DFT results

monoclinic HfO₂ (space group P2₁/c), Sr_Hf-W_Hf pair, charge -2, spin 1, about C1 symmetry, nucleus: W with 7 O at 1.95 to 2.24 Å, part of the defect and with the most spin / DD-PBE0 on HSE06 geometries (remark: transition-metal guests' couplings missed their lab check; much of the isotropic part may be the PAW potential's error; the PAW potential made test molecules' isotropic parts too large; the orbital term is left out, and may be large; the isotropic part lacks core polarization) / isotropic hyperfine parameter a for ¹⁸³W -196 MHz